Simulation summary

formula & symmetry & method & remark & formation energy referenced to the R3m phases of HgZn$_{2}$S$_{2}$Se and HgMg$_{2}$S$_{2}$Se [meV per atom] \\
\hline
Hg2Mg3ZnS4Se2 & Pm & rev-vdW-DF2+U & doubtful: it includes the strain energy of another functional's geometry & 5.620 \\